DFT results

Compound & System & Theory & Remark & Energy change on moving the solute from a substitutional site in bulk Rh to its most stable site on either fracture surface [eV] \\
\hline
S at the Σ9 symmetric tilt grain boundary with [1-10] tilt axis and (221) habit plane in fcc Rh & one solute atom per 0.87 nm² & r2SCAN & not checked against measurements; the host has moments that may be an artifact & -3.52 \\